r2SCAN run on germanium dangling bond back-bonded to three oxygen atoms near the interface of GeO₂ with Ge(001), 3.7 Å into the amorphous GeO2 from interface 2, total charge 0, reaction: Ge• + HCl → Ge-Cl + H (remark: one path at one site in one model; the released atom ends up bonded, not free; an end point may not be fully relaxed; more than one step, with one saddle converged; the path dips below its start; only H's modes are counted; not checked against measurements) finished: zero-point correction to the forward barrier (with hydrogen) = -0.127 eV, zero-point correction to the forward barrier (with deuterium) = -0.090 eV, zero-point correction to the reverse barrier (with hydrogen) = -0.096 eV, zero-point correction to the reverse barrier (with deuterium) = -0.068 eV, zero-point correction to the reaction energy (with hydrogen) = -0.032 eV, zero-point correction to the reaction energy (with deuterium) = -0.022 eV
r2SCAN run on near-interface O vacancy in the nitrided SiO₂/4H-SiC system on the polar (0001) and (000-1) faces, 0.4 Å into the amorphous SiO2 from interface 1, the Si face, (0001), of 4H-SiC against nitrided SiO2, total charge 0, reaction: Si-Si + H2O → Si-OH + H-Si (remark: one path at one site in one model; may include a change elsewhere in the stack; an end point may not be fully relaxed; only H's modes are counted, with one too many at the saddle; not checked against measurements) finished: zero-point correction to the forward barrier (with hydrogen) = -0.108 eV, zero-point correction to the forward barrier (with deuterium) = -0.076 eV, zero-point correction to the reverse barrier (with hydrogen) = -0.028 eV, zero-point correction to the reverse barrier (with deuterium) = -0.020 eV, zero-point correction to the reaction energy (with hydrogen) = -0.080 eV, zero-point correction to the reaction energy (with deuterium) = -0.056 eV
r2SCAN run on regular Ga-O bond near the a-HfO₂/a-InGa₃Zn₂O₈ interface, 2.2 Å into the amorphous InGa3Zn2O8 from interface 1, total charge 0, reaction: Ga-O + HF → Ga-F + H-O (remark: one path at one site in one model; the bonds that change differ from those named; an end point may not be fully relaxed; more than one step, with one saddle converged; the path dips below its start; the path dips below its end; the products have a lower arrangement; only H's modes are counted, with one too many at the saddle; not checked against measurements) finished: zero-point correction to the forward barrier (with hydrogen) = 0.042 eV, zero-point correction to the forward barrier (with deuterium) = 0.030 eV, zero-point correction to the reverse barrier (with hydrogen) = 0.012 eV, zero-point correction to the reverse barrier (with deuterium) = 0.008 eV, zero-point correction to the reaction energy (with hydrogen) = 0.030 eV, zero-point correction to the reaction energy (with deuterium) = 0.021 eV
r2SCAN run on an O vacancy near the interface of amorphous SiO2 on amorphous InGaZnO4 (model 2), 6.4 Å into the amorphous InGaZnO4 from interface 2, total charge +2, reaction: H in the O vacancy + H on a nearby anion → the vacancy + H2 (remark: one path at one site in one model; an end point may not be fully relaxed; only H's modes are counted; not checked against measurements) finished: zero-point correction to the forward barrier (with hydrogen) = -0.121 eV, zero-point correction to the forward barrier (with deuterium) = -0.086 eV, zero-point correction to the reverse barrier (with hydrogen) = -0.058 eV, zero-point correction to the reverse barrier (with deuterium) = -0.041 eV, zero-point correction to the reaction energy (with hydrogen) = -0.063 eV, zero-point correction to the reaction energy (with deuterium) = -0.045 eV